Calculated properties

DFT (r2SCAN) run on W2MoSi6 (C222), +2.4% biaxial strain in the (100) plane, other dimensions held finished: lowest optical-branch frequency at the BZ center (negative for an imaginary mode) = 146.0 cm^-1
MACE-MPA-0 (machine-learned potential) run on Mn4CaEuP4 (P2/m, monoclinic) finished: lowest optical-branch frequency at the BZ center (negative for an imaginary mode) = 93.45 cm^-1
DFT-LDA run on ZrS2, nanosheet finished: lowest optical-branch frequency at the BZ center (negative for an imaginary mode) = 166.2 cm^-1
PET-MAD-S 1.6 (machine-learned potential) run on MoSi2-type CuHf2, +2.4% [001] uniaxial strain, lateral dimensions fixed finished: lowest optical-branch frequency at the BZ center (negative for an imaginary mode) = 120.6 cm^-1
bond-order (force field) run on ordered CdSe0.25Te0.75 (P3m1, trigonal), (0001) plane strained biaxially by -2% finished: lowest optical-branch frequency at the BZ center (negative for an imaginary mode) = 33.11 cm^-1
PET-OMat-S (machine-learned potential) run on Cd3Hg3Zn2Se8 (Cmm2), +1.6% biaxial strain in the (001) plane finished: lowest optical-branch frequency at the BZ center (negative for an imaginary mode) = 23.13 cm^-1
DFT (r2SCAN) run on ZrNbN2 (P4/mmm, tetragonal), at the lattice parameters of HfZrN2 finished: lowest optical-branch frequency at the BZ center (negative for an imaginary mode) = 123.0 cm^-1
PBE+D3(BJ) run on ordered InTe0.5Se0.5 (R3m, rhombohedral) finished: lowest optical-branch frequency at the BZ center (negative for an imaginary mode) = 35.65 cm^-1
PET-OMat-S (machine-learned potential) run on ordered Si0.375Ge0.625 (Pmm2, orthorhombic), (100) plane strained biaxially by -0.75% finished: lowest optical-branch frequency at the BZ center (negative for an imaginary mode) = 81.91 cm^-1
DFT (PBEsol) run on AlInSc2N4 (C2/m, monoclinic), +0.8% [100] uniaxial strain finished: lowest optical-branch frequency at the BZ center (negative for an imaginary mode) = 148.5 cm^-1
MEAM (force field) run on L10 PtFe, (001) plane strained biaxially by +0.5% finished: lowest optical-branch frequency at the BZ center (negative for an imaginary mode) = 174.8 cm^-1
EAM (force field) run on Co3Ni4Ag (P2/m) finished: lowest optical-branch frequency at the BZ center (negative for an imaginary mode) = 97.32 cm^-1
PBE+D3(BJ) run on Ga4TeSe2S (P3m1, trigonal) finished: lowest optical-branch frequency at the BZ center (negative for an imaginary mode) = 19.56 cm^-1
MACE-MPA-0 (machine-learned potential) run on Mn3Li3SbO8 (C2/m, monoclinic) finished: lowest optical-branch frequency at the BZ center (negative for an imaginary mode) = -50.65 cm^-1
SevenNet-l3i5 (machine-learned potential) run on YScN2 (P4/mmm, tetragonal) finished: lowest optical-branch frequency at the BZ center (negative for an imaginary mode) = 142.1 cm^-1
DFT (PBEsol) run on B2 CsCl, (111) plane strained biaxially by -0.5% finished: lowest optical-branch frequency at the BZ center (negative for an imaginary mode) = 91.24 cm^-1, direction-averaged optical dielectric constant = 2.996, long-wavelength index of refraction (isotropic average) = 1.731, n_e − n_o = -0.003; vs lab value: unstrained CsCl (CsCl type, Pm-3m): refractive index 1.6523 (at 486 nm); unstrained CsCl (Pm-3m): electronic permittivity 2.6 (table mostly at 300 K)